the gas-phase reaction PH2(iBu) → PH + isobutane by ωB97M(2)//PBE0-D3(BJ) (remark: not checked against measurements) -> reaction enthalpy at 298 K 191.8 kJ/mol
gas-phase reaction RuCl3 → RuCl2 + Cl by ωB97M-V//PBE0-D3(BJ) (remark: not checked against measurements; spin-orbit coupling is treated only roughly) -> reaction enthalpy at 298 K 228.7 kJ/mol
the gas-phase reaction Si(CH3)3(OC(CF3)(CHC(CF3)(O))) → Hhfac + Si(CH2)(CH3)2, Hhfac: hexafluoroacetylacetone (enol) by r2SCAN+rVV10//PBE0-D3(BJ) (remark: not checked against measurements) -> reaction enthalpy at 298 K 291.1 kJ/mol
gas-phase protolysis NiCp2 + HCOOH → Ni(HCOO)Cp + CpH by ωB97M-V//ωB97X-D3(BJ) (remark: this method missed its lab check on transition metals' reaction enthalpies) -> reaction enthalpy at 298 K 29.7 kJ/mol, Gibbs energy of reaction at 100 °C and 1 bar 17.2 kJ/mol, Gibbs energy of reaction at 200 °C and 1 bar 14.1 kJ/mol, Gibbs energy of reaction at 300 °C and 1 bar 11.2 kJ/mol, Gibbs energy of reaction at 400 °C and 1 bar 8.3 kJ/mol
gas-phase reaction MoOF4 + Si(CH3)(OSiH3)3 → Mo(OSi(OSiH3)3)(CH3)F4, second reactant: a molecular model of a methyl; surface modeled: a low-k organosilicate by PBE0-D3(BJ)//ωB97X-D3(BJ) (remark: not checked against measurements) -> reaction enthalpy at 298 K 20.5 kJ/mol
gas-phase reaction Hf(NMe2)3(NEtMe) → Hf(NHMe)(NMe2)3 + C2H4 by CCSD(T)//PBE0-D3(BJ) (remark: not checked against measurements) -> reaction enthalpy at 298 K 84.2 kJ/mol
the gas-phase ligand exchange Al(CH3CH(CH3)O)(CH3)2 + SiH2Cl2 → Al(CH3CH(CH3)O)(CH3)Cl + SiH2ClCH3 by r2SCAN-D4//ωB97X-D3(BJ) (remark: not checked against measurements) -> reaction enthalpy at 298 K -81.2 kJ/mol
gas-phase reaction Hf(NiPr2)(OMe)3 → HfH(OMe)3 + iPrN=CMe2 by CCSD(T)//PBE0-D3(BJ) (remark: not checked against measurements) -> reaction enthalpy at 298 K 169.2 kJ/mol
gas-phase reaction SiF2(CH3)2 → SiF2CH3 + CH3 by RPBE//PBE0-D3(BJ) -> reaction enthalpy at 298 K 358.7 kJ/mol
gas-phase reaction Sb(OiPr)3 → Sb(OH)(OiPr)2 + propene by r2SCAN-D4//PBE0-D3(BJ) (remark: not checked against measurements) -> reaction enthalpy at 298 K 61.2 kJ/mol
gas-phase protolysis MoO2Br2 + (CH3)2NNH2 → MoO2(CH3N(CH3)NH)Br + HBr by PW6B95-D3(BJ)//ωB97X-D3(BJ) (remark: the same calculation in ωB97M-V missed its lab check on transition metals' reaction enthalpies) -> reaction enthalpy at 298 K 2.7 kJ/mol
the gas-phase reaction Al(N(CH3)2)Cl2 → Al(N(CH3)2)Cl + Cl by RPBE//PBE0-D3(BJ) (remark: not checked against measurements) -> reaction enthalpy at 298 K 451.5 kJ/mol